DFT results

non-crystalline Si₀.₇₄Sc₀.₂₆O₁.₆₃N₀.₁₆ by hybrid DFT (HSE06) (remark: a learned potential made the glass) → calculated gap with tail states 4.84 eV
non-crystalline La₂O₃-Y₂O₃-BaO (molar ratio 67:16.5:16.5) by r2SCAN with HSE06's shift (remark: a learned potential made the glass) → calculated Tauc gap 4.84 eV, refractive index at 633 nm 2.045
amorphous Ga36In36Zn28 oxide by r2SCAN with HSE06's shift (remark: a learned potential made the glass) → refractive index at 633 nm 2.029
non-crystalline Al₂O₃-TiO₂ (molar ratio 81.8:18.2) by r2SCAN+rVV10 (remark: a learned potential made the glass) → density 3.267 g/cm³, Young's modulus 158 GPa, mean coordination of the cations 4.72, mean bond length 1.826 Å, formation energy -3.22 eV/atom
a-Fe₇₃Co₁₅B₁₂ by DFT (r2SCAN) (remark: a learned potential made the glass) → density 7.653 g/cm³, mean coordination 12.5, mean bond length 2.511 Å, formation energy 0.0549 eV/atom
non-crystalline Te₃₆Sb₃₄Se₃₀ by r2SCAN with HSE06's shift (remark: a learned potential made the glass) → refractive index at 1550 nm 4.591
amorphous Si37B24Al22La17 oxide by r2SCAN+rVV10 (remark: a learned potential made the glass) → density 3.247 g/cm³, Young's modulus 67.4 GPa, mean coordination of the cations 4.39, mean bond length 1.878 Å, formation energy -3.08 eV/atom
non-crystalline H₂₃N₅Si₇₂ (mass density 2.195 g cm⁻³) by r2SCAN+rVV10 (remark: a learned potential made the glass) → Young's modulus 89.8 GPa, mean coordination 3.94, mean bond length 2.279 Å, formation energy 0.133 eV/atom, pressure 2.6 GPa
a-Si<sub>0.84</sub>Al<sub>0.16</sub>O<sub>0.591</sub>N<sub>0.886</sub> by r2SCAN with HSE06's shift (remark: a learned potential made the glass) → calculated Tauc gap 4.90 eV, refractive index at 633 nm 1.859
amorphous Hf60Ba35Al5 oxynitride with 15% N by DFT (r2SCAN) (remark: a learned potential made the glass) → static dielectric constant 16.2
non-crystalline Al₂O₃-SrO (molar ratio 60:40) by DFT (r2SCAN) (remark: a learned potential made the glass) → static dielectric constant 9.45
non-crystalline Si₀.₇₂Sr₀.₂₈O₁.₄₁N₀.₂₁ by r2SCAN+rVV10 (remark: a learned potential made the glass) → density 3.054 g/cm³, Young's modulus 68.9 GPa, mean coordination of the cations 4.72, mean bond length 2.015 Å, formation energy -2.82 eV/atom
non-crystalline S₅₁Ge₄₉ by r2SCAN with HSE06's shift (remark: a learned potential made the glass; this method failed a lab check: Tauc gap, between like materials) → calculated Tauc gap 0.955 eV
amorphous Al45Si41Sc14 oxide by DFT (r2SCAN) (remark: a learned potential made the glass) → calculated gap with tail states 4.34 eV
amorphous Sn51In23Si18Al8 oxide by DFT (r2SCAN) (remark: a learned potential made the glass) → static dielectric constant 12.8
amorphous Si71Al17Ge12 oxide by DFT (r2SCAN) (remark: a learned potential made the glass) → static dielectric constant 4.25
non-crystalline Se₅₀Ge₂₈Te₁₄Ga₈ by r2SCAN with HSE06's shift (remark: a learned potential made the glass; this method failed a lab check: Tauc gap, between like materials) → calculated Tauc gap 1.07 eV
non-crystalline Al₂O₃-SnO₂-In₂O₃-Ga₂O₃ (molar ratio 25.8:48.5:15.2:10.6) by r2SCAN with HSE06's shift (remark: a learned potential made the glass) → refractive index at 633 nm 1.914
amorphous N42Si31H27 at 2.203 g/cm³ by r2SCAN with HSE06's shift (remark: a learned potential made the glass; this method failed a lab check: refractive index) → refractive index at 633 nm 1.881
non-crystalline Al₂O₃-ZrO₂-Ga₂O₃-HfO₂ (molar ratio 27.1:54.2:11.8:6.9) by DFT (r2SCAN) (remark: a learned potential made the glass) → static dielectric constant 15.6
amorphous Ge22Ga14Te64 by r2SCAN with HSE06's shift (remark: a learned potential made the glass) → refractive index at 1550 nm 3.913
non-crystalline La₂O₃-HfO₂-MgO (molar ratio 22:41.5:36.6) by r2SCAN+rVV10 (remark: a learned potential made the glass) → density 6.662 g/cm³, Young's modulus 107 GPa, mean coordination of the cations 5.90, mean bond length 2.228 Å, formation energy -3.51 eV/atom
non-crystalline La₂O₃-TiO₂-Nb₂O₅-GeO₂ (molar ratio 34.6:29.4:12.5:23.5) by r2SCAN with HSE06's shift (remark: a learned potential made the glass) → calculated Tauc gap 4.71 eV, refractive index at 633 nm 2.039
non-crystalline SnO₂-In₂O₃-SiO₂-Ga₂O₃ (molar ratio 46.1:17.6:32.7:3.6) by r2SCAN with HSE06's shift (remark: a learned potential made the glass) → refractive index at 633 nm 1.893
non-crystalline C₅₁Si₃₉O₁₀ (mass density 2.699 g cm⁻³) by r2SCAN+rVV10 (remark: a learned potential made the glass) → Young's modulus 240 GPa, mean bond length 1.828 Å, formation energy -0.101 eV/atom, pressure -5.3 GPa
non-crystalline SiO₂-Na₂O-ZrO₂ (molar ratio 70.6:17.6:11.8) by r2SCAN+rVV10 (remark: a learned potential made the glass) → density 2.699 g/cm³, Young's modulus 64.0 GPa, mean coordination of the cations 4.58, mean bond length 1.971 Å, formation energy -2.92 eV/atom
amorphous Hf53La26Ti12Si9 oxide by DFT (r2SCAN) (remark: a learned potential made the glass) → static dielectric constant 19.8
non-crystalline Si₀.₆₁La₀.₃₉O₁.₃₈N₀.₂₈ by r2SCAN+rVV10 (remark: a learned potential made the glass) → density 4.322 g/cm³, Young's modulus 84.4 GPa, mean coordination of the cations 5.28, mean bond length 2.131 Å, formation energy -2.97 eV/atom
non-crystalline Ge₄₅Te₃₇Si₁₀As₈ by r2SCAN with HSE06's shift (remark: a learned potential made the glass; this method failed a lab check: Tauc gap, between like materials) → calculated Tauc gap 0.413 eV
amorphous Al41Mg27Hf18Si14 oxide by r2SCAN+rVV10 (remark: a learned potential made the glass) → density 4.412 g/cm³, Young's modulus 122 GPa, mean coordination of the cations 4.81, mean bond length 1.912 Å, formation energy -3.22 eV/atom
non-crystalline Se₆₅As₃₅ by r2SCAN with HSE06's shift (remark: a learned potential made the glass; this method failed a lab check: Tauc gap, between like materials) → calculated Tauc gap 1.57 eV
non-crystalline Se₅₄As₂₇In₁₉ by r2SCAN+rVV10 (remark: a learned potential made the glass) → density 4.987 g/cm³, Young's modulus 24.7 GPa, mean coordination 3.09, mean bond length 2.581 Å, formation energy -0.275 eV/atom